Simulation summary

At the DFT (r2SCAN) level, P on the Te site in PbTe₂ in I4/mcm (1 of 16 replaced) shows a density of states within about 0.4 eV of the Fermi level of 0.243 states/eV per atom.

According to r2SCAN+rVV10, a neutral Si-on-Ga antisite defect in Y₃NiGa₃Si₂ in P31m (27-atom simulation cell) has a density of states within about 0.4 eV of the Fermi level of 0.413 states/eV per atom.